DFT results

Within r²SCAN, an O atom (bonded to 1 In and 2 Ga; 3.78 Å from the defect) at interstitial H (charge -1; as a hydroxyl; nearest metals Ga at 2.5 Å, In at 2.6 Å, Ga at 2.6 Å, In at 2.8 Å and Ga at 2.9 Å) in amorphous In-Ga oxide (In:Ga = 1:2) (remark: such values missed their lab check; a learned potential made the glass; metals trap two of the electrons, and in HSE06 such forms are almost never as stable as charge +1; includes a lasting rearrangement of the glass) is found to have an oxygen-17 quadrupolar coupling C_Q of 6.28 MHz and a quadrupole asymmetry parameter η of 0.14.